* PtFe4Ni3 (C2), +3% uniaxial strain along [100]: DFT (PBEsol) lattice constant a 5.220 Å, lattice constant b 10.16 Å, lattice constant c 4.353 Å, density 10.61 g/cm³, mean distance to the nearest neighbour 2.462 Å, shortest distance from Pt to its first shell of neighbours 2.541 Å